Simulation summary

NH2/NH-terminated a-Si3N4 (4.3 NH2 nm⁻², 4.3 NH nm⁻²), etch step (*N)2SiF2 + H2O(g) → (*N)SiF2(OH) + *NH (H2O breaking the Si-N back bond; once the site has reacted with 1 HF), reacting Si: initial d(Si-F) = 1.59, 1.61 Å, d(Si-N) = 1.73, 1.75 Å, 1.73 Å bond broken, 1.16 nm² supercell by r²SCAN+rVV10 (remark: one patch of a glass that a learned potential made; one site of one small amorphous model; the surface is metastable, as it has a lower form) -> energy of the highest occupied state of the initial slab, referenced to vacuum -4.90 eV, E_LUMO (slab, before reaction, vs. vacuum) -0.87 eV, change in the slab's outward dipole per simulation cell on going from the unreacted surface to the saddle point 0.02 e Å, Hirshfeld charge on the reacting Si atom at the transition state 0.50 e